AgBiCl$_4$, isolated sheet / PBE / VBM depth below vacuum 5.98 eV
LaTiAl$_2$O$_6$ in P4/mmm, #123 / r2SCAN / D(E) averaged from about 0.2 eV below to about 0.2 eV above E$_F$ 0.137 states/eV per atom / spin polarization near E$_F$ 100 % / largest atomic spin magnetic moment 1.044 μB
NbW2ReS8 in Pmm2, no. 25 / GFN1-xTB (tight binding) (remark: doubtful: it relaxed to a cell whose proportions differ from the given one's by over 8%; without LO-TO splitting) / highest-frequency Γ mode without LO–TO splitting 404 1/cm
NaSnSb in P63mc / RPBE / V/N 34.5 Å3/atom
GaAlAs$_2$ in P4/mmm, #123 / PET-OMat-S (machine-learned potential) / V/N 19.1 Å3/atom
WTiO$_4$ in Cmmm, #65 / MACE-MPA-0 (machine-learned potential) (remark: doubtful: it relaxed to a cell whose proportions differ from the given one's by over 8%) / modulus of rigidity (Hill average) 70.41 GPa / modulus of elasticity (Hill average) 188.0 GPa / polycrystalline Poisson's ratio ν (Hill average) 0.335 / longitudinal wave velocity of the polycrystalline aggregate 6.333 km/s / S-wave velocity of the polycrystalline material 3.154 km/s / θ$_D$^el 465.9 K
CsRbPtCl$_6$ in F$\bar{4}$3m, #216, at a pressure of 2 GPa / HSE06@PBE / calculated lowest direct bandgap 3.090 eV
Rb$_2$InMnF$_6$ in P$\bar{3}$m1, #164 / PBE+U / largest atomic spin magnetic moment 4.660 μB